First-principles data

r2SCAN on HSE06 geometries gives a substitutional Ga impurity at the Al site paired with a N monovacancy (Ga_Al–V_N) in AlN (charge +2, spin 1/2, about Cs symmetry, nucleus: N with 4 Al at 1.84 to 1.92 Å, 3.71 Å from the atom with the most spin, mean of 2 alike) (remark: in a test radical the isotropic part was over 25% off the all-electron value) an a_iso(¹⁴N) of 5.57 MHz and a ¹⁴N anisotropic hyperfine constant b (A∥ = a + 2b) of 1.73 MHz.
PBEsol on HSE06 geometries predicts that a substitutional Si impurity at the B site (Si_B) in hexagonal BN (at the measured lattice, charge 0, spin 1/2, about C3v symmetry, nucleus: N with 3 B at 1.45 Å, 3.08 Å from the atom with the most spin) has an a_iso(¹⁴N) of 14.8 MHz, a ¹⁴N anisotropic hyperfine constant b (A∥ = a + 2b) of 3.48 MHz, a ¹⁴N nuclear quadrupole coupling constant of 0.08 MHz and a N↑ − N↓ in the atom's Voronoi cell of 0.082 electrons.
HSE06 gives a substitutional Al impurity at the Ga site paired with a substitutional Cd impurity at the Ga site (Al_Ga–Cd_Ga) in GaN (charge 0, spin 1/2, about Cs symmetry, nucleus: N with 3 Ga at 1.94 to 1.95 Å and 1 Cd at 2.26 Å, with the most spin) an a_iso(¹⁴N) of 21.1 MHz, a ¹⁴N anisotropic hyperfine constant b (A∥ = a + 2b) of 27.8 MHz, a ¹⁴N nuclear quadrupole coupling constant of 3.88 MHz, a nuclear quadrupole coupling asymmetry η of 0.04, a N↑ − N↓ in the atom's Voronoi cell of 0.578 electrons and a s-projected spin magnetization within the atom's PAW sphere of 0.015 electrons.